{"compound": "baddeleyite-type NbNO", "space_group": "P21/c", "system": "(010) surface, 5.0 Å film", "method": "vdW-DF-cx", "ionisation energy [eV]": 3.2}
{"compound": "B4 MgSe", "method": "DFT (LDA)", "remark": "doubtful: it includes the strain energy of another functional's geometry", "ΔH_f [eV per atom]": -1.3, "measured": "MgSe (phase not stated): formation enthalpy -272.9 kJ/mol"}
{"compound": "cristobalite-like BAsO4", "system": "neutral vacant boron site, supercell of 30 atoms", "method": "DFT-PBE", "total spin magnetic moment of the cell [μB]": 1, "maximum atom-resolved spin moment [μB]": 0.386}
{"compound": "(010)-oriented RuNiGe2 surface", "space_group": "Pmc2_1", "system": "d_slab = 12.3 Å", "method": "MACE-MPA-0 (machine-learned potential)", "surface formation energy [J/m^2]": 2.1}
{"compound": "(0001)-oriented hcp Cd surface", "space_group": "P6_3/mmc", "system": "d_slab = 13.2 Å", "method": "DFT-PBEsol", "remark": "doubtful: the k-mesh, or the interpolation on it, may be too coarse", "work function φ [eV]": 4.0, "measured": "Cd (P63/mmc): work function 4.04 eV (approximate, photoelectric threshold)"}
{"compound": "(10-10)-oriented Na2LiF3 surface", "space_group": "P-3m1", "system": "d_slab = 8.2 Å", "method": "PET-MAD-S 1.6+D3(BJ) (machine-learned potential)", "surface formation energy [J/m^2]": 1.1}
{"compound": "RhCoAl2", "space_group": "P4/mmm", "system": "neutral vacant cobalt site, 32-site supercell, all Δμ = 0 relative to the elemental phases", "method": "DFT-PBE", "formation enthalpy [eV]": 1.1}
{"compound": "(001)-oriented bcc Fe surface", "system": "d_slab = 14.2 Å", "method": "DFT-PBEsol", "net spin moment [μB/atom]": 2.4}
{"compound": "(11-20)-oriented GaAlNP surface", "space_group": "P3m1", "system": "d_slab = 7.0 Å", "method": "PET-OMat-S (machine-learned potential)", "surface formation energy [J/m^2]": 0.4}
{"compound": "MgCd2O3", "space_group": "Cm", "method": "MACE-MPA-0 (machine-learned potential)", "mean atomic volume [A^3/atom]": 15}
{"compound": "WO3", "space_group": "Pm-3m", "method": "hybrid DFT (HSE06)", "calculated max. energy gap near E_F [eV]": 1.633, "calculated electronic gap between occupied and empty levels [eV]": 1.633, "measured": "WO3 (P21/c): band gap 2.6 eV (n-type)"}
{"compound": "Si3GeO8", "space_group": "C2", "method": "HSE06+D3(BJ)", "remark": "doubtful: it includes the strain energy of another functional's geometry", "excess enthalpy over a mechanical mixture of P41212 SiO2 and P41212 GeO2 [meV per atom]": 3.958}